DFT results

r2SCAN on HSE06 geometries predicts that a titanium atom occupying a boron lattice site (Ti_B) in cubic BN (charge 0, spin 1/2, about D2d symmetry, nucleus: Ti with 4 N at 1.85 Å, part of the defect and with the most spin) (remark: transition-metal guests' couplings missed their lab check; the orbital term is left out, and may be large; in a test radical the isotropic part was over 25% off the all-electron value) has a ⁴⁷Ti anisotropic hyperfine coupling b (A∥ = a + 2b) of 14.4 MHz.

PBE0-D3(BJ)/SMD//B3LYP-D4 with 12 explicit outer waters gives the aqueous equilibrium [Cr(H2O)6]³⁺ + C2H7NO ⇌ [Cr(C2H8NO)(OH)(H2O)4]³⁺ + H2O (ligand, in any protonation state: ethanolamine) (remark: the same calculation in ωB97M-V/SMD missed its lab check; the method's mean absolute error on like measurements is 3.3 log units) a log10 of the complex formation constant at 25 °C of 2.9.

r2SCAN+rVV10 predicts that a 2-atom Mn cluster on Ag(111) (lowest flat-lying form) (remark: its magnetic state differs between methods) has a closest Mn···Mn contact within the cluster of 2.77 Å, a d_min to surface Ag of 2.71 Å, a Σq_Bader over the cluster atoms of 0.92 e, a total Hirshfeld spin moment of the cluster of 0.0 Bohr magnetons and an adhesion energy of the cluster to the support, without cluster relaxation energy (positive = attractive) of 3.75 eV.

r²SCAN predicts that an In atom (bonded to 4 O; 3.25 Å from the defect) at an O vacancy with one H 4.0 Å away (charge -1; as H on metal; the missing O was bonded to 4 Zn; the metals nearest to the vacant site are In at 1.9 Å, Zn at 2.0 Å, Zn at 2.0 Å, Zn at 2.0 Å and In at 3.2 Å) in amorphous In-Zn oxide (In:Zn = 1:5) (remark: not checked against measurements; a learned potential made the glass; it may ionize in a larger cell; metals trap two of the electrons, and in HSE06 such forms are almost never as stable as charge +1; without the cell's charged background, about 0.2 eV higher per unit of positive charge; with the core hole its sign may differ) has an initial-state In 1s binding energy relative to the average for indium in the defect-free film of 0.42 eV and a defect-induced initial-state shift in the In 1s binding energy of the same atom of 0.09 eV.

optB88-vdW//rev-vdW-DF2 gives HCOOH* → COOH* + H* on Rh(111) already carrying 3.0 × 10¹⁴ CH2CHCH2/cm² (1.01 nm² cell) (remark: the same calculation in rev-vdW-DF2 missed its lab check on clean surfaces' barriers) an activation energy from the adsorbed reactant of 0.40 eV.

HSE06 ΔSCF on r2SCAN+rVV10 geometries predicts that a C atom (in C2H6In; bonded to 3 H and In; one of 2 alike) of reacted InMe3 (split into C2H6BrIn (with Br from the slab, with no bond to the surface) and CH3 (on Si)) on 2×1-reconstructed Si(100) slab with both atoms of every dimer singly Br-terminated (coverage 0.85 per nm²) (remark: not checked against measurements; other products may be lower) has a C 1s core-level shift (CLS) referenced to C with 3 H and one In as bonded neighbors in the free TMIn molecule of -0.80 eV.

BEEF-vdW on rev-vdW-DF2 geometries gives an ordered monolayer of the thiol C6HF5S (R-SH → RS* + ½ H2, R = pentafluorophenyl) on clean Mo(110) (remark: not checked against measurements; a small difference, which magnifies errors) a ΔE_rxn per additional molecule for a coverage change from 3.58 to 4.09 nm⁻² (exothermic if negative) of -1.8 eV.

PBEsol on HSE06 geometries predicts that a lanthanum atom occupying a zirconium lattice site (La_Zr) in monoclinic ZrO2 in P21/c (charge +2, spin 3/2, about C1 symmetry, nucleus: O with 3 Zr at 2.09 to 2.27 Å and 1 O at 2.31 Å, 8.04 Å from the atom with the most spin) (remark: a lower, rearranged state exists) has an isotropic part of the ¹⁷O hyperfine tensor of -10.5 MHz, a ¹⁷O anisotropic hfi parameter (A∥ − a)/2 of -18.9 MHz, a ¹⁷O CQ of -5.79 MHz and a spin density integrated over the atom's Voronoi cell of 0.377 electrons.